formula & space group & case & functional & remark & result \\
\hline
LaAlN2 & I-42d & - & HSE & - & calculated least direct gap 3.41 eV; calculated band gap with spin-orbit coupling 3.15 eV \\
Ta11Ru6Hg2 & I4/mmm & (001) surface & r²SCAN & on (001), next to Hg and Ru, at a higher saddle than the lowest, with the bond at 1.45 Å & transition-state energy for splitting O2 in r2SCAN 0.13 eV \\
In1 Mg1 Ni1 & F$\bar{4}$3m, no. 216 & - & r²SCAN & - & formation energy -0.10 eV per atom \\
ZrIrAl & P63/mcm & - & HSE & - & formation energy -1.05 eV per atom \\
Ba7Ca8ZnO16 & P21 & - & r2SCAN0 & - & net magnetic moment 0.00 μB per atom \\
Na1 Te2 Y1 & R$\bar{3}$m, no. 166 & - & r2SCAN+rVV10 & - & density 4.89 g/cm³; cohesive energy 4.20 eV/atom \\
LiW4Si9P15 & P-3m1 & no spin & r2SCAN+rVV10 & - & density 4.50 g/cm³; cohesive energy 4.83 eV/atom \\
Bi1 Se1 U2 & R$\bar{3}$m, no. 166 & - & r²SCAN & - & calculated band gap 0.00 eV \\
Bi1 Pb2 Sr1 & P4/mmm, no. 123 & - & r2SCAN+rVV10 & - & volume 31.3 Å³ per atom \\
Ag1 In5 Rh4 & P4/m, no. 83 & (310)-oriented surface & r2SCAN+rVV10 & - & surface energy 1.29 J/m² \\
Bi2 O12 Rb3 V3 & C2/c, no. 15 & - & r²SCAN & - & density 5.09 g/cm³; energy above competing phases -27 meV/atom; cohesive energy 5.02 eV/atom \\
Al1 Cd3 Cu8 Mo1 S4 Se12 Sn3 & Pm, no. 6 & - & r²SCAN & - & net magnetic moment 0.09 μB per atom \\